DFT results

crystal	space group	case	theory	result
V13Mo3	Amm2, #38	neutral point defect Vac_V (site 3 of 7), 32-atom supercell	r2SCAN meta-GGA	average DOS within approximately ±0.4 eV of the Fermi level 1.264 states/eV per atom
Zr4Nb4Bi3Sb	Amm2, #38	-	DFT (PBEsol)	cell volume per atom 21.5 Å^3/atom
Ba3Au2Zn2As4	C2/m, #12	-	PET-MAD-S 1.6+D3(BJ) (machine-learned potential)	cell volume per atom 25.8 Å^3/atom
Pd8CdAu7Bi2	Cm, #8	-	DFT (PBEsol)	crystal density 15.16 g/cm^3; average nearest-neighbor distance ⟨d_NN⟩ 2.828 Å; length of lattice vector a 9.583 Å; cell length b 8.687 Å; c 7.992 Å; lattice angle β of the conventional cell 114.7 degrees